Crystal & Space group & Case & Functional & Remark & Result \\
\hline
Al2Ga2NAs3 & Cm & - & LAK & doubtful: it includes the strain energy of another functional's geometry & energy of formation -0.4 eV/atom \\
CdCu$_2$GeS$_2$Se$_2$ & Fmm2, no. 42 & - & HSE06 & - & lowest optical phonon at the zone centre (negative if imaginary) 54.62 cm⁻¹ \\
Ti$_4$PbO$_9$ & C2, no. 5 & on the lattice of PbGe4O9 & HSE06 & - & lowest optical phonon at the zone centre (negative if imaginary) 23.60 cm⁻¹ \\
PbSiC & Cm, no. 8 & - & GAM & - & volume 24 Å³/atom \\